tetragonal NaAlO2 [I-42d] by HSE06 hybrid DFT => calculated direct band gap 6.07 eV
cubic antiperovskite Na3OCl by HSE06 hybrid DFT => calculated direct band gap 3.63 eV
hexagonal BiPO4 [P3_121] by HSE06 hybrid DFT => calculated direct band gap 5.90 eV
LuSCl [Pbcn] by r2SCAN+rVV10 => calculated direct band gap 3.21 eV
Ba2Ge [Pnma] by HSE06 hybrid DFT => calculated direct band gap 0.30 eV
AgScS2 [Pbcn] by r2SCAN+rVV10 => calculated direct band gap 1.19 eV
trigonal LaBeO(BO3) [P3] by HSE06 hybrid DFT => calculated direct band gap 5.13 eV
orthorhombic InOBr [Pmmn] by optB86b-vdW => calculated direct band gap 2.11 eV